ZrCu2Ni2In (P-4m2) was studied in PET-OMat-S (machine-learned potential), where its heat of formation equals -0.28 eV per atom.
Within HSE06+D3(BJ), NbWS2Se2 (Pm) is found to have a near-Fermi-level density of states (DOS, window half-width ≈ 0.4 eV) of 0.254 states/eV per atom.
Within PET-OMAD-S+D3(BJ) (machine-learned potential), C7H5Bi (Pc) is found to have a lowest q = 0 optical phonon frequency ν_opt (minus sign if imaginary) of 19.15 cm^-1.
AgC4P3 (Ima2) was studied in r2SCAN+D3(BJ), where its density equals 2.587 g/cm3, its average nearest-neighbor distance equals 1.590 Å, its unit-cell parameter a equals 8.253 Å, its b equals 11.45 Å, its lattice parameter c equals 6.762 Å and its mean first-shell distance at the P site equals 1.567 Å.
Within r2SCAN+D3(BJ), HgInTeI (#156) is found to have a heat of formation of -0.48 eV per atom.
Within MACE-MPA-0 (machine-learned potential), Pd2PtNi9 (#123) is found to have a lowest q = 0 optical phonon frequency ν_opt (minus sign if imaginary) of 86.63 cm^-1.
Within HSE06+D3, Sb4SSe3Te2 (#160) (-3% biaxial strain in (0001), no Poisson relaxation) is found to have a conduction-band effective mass of 0.22 m₀.
LiSc2BiO6 (#146) (biaxially strained by -0.75% in the (0001) plane) was studied in BEEF-vdW (remark: doubtful), where its conduction-band effective mass equals 0.80 m₀.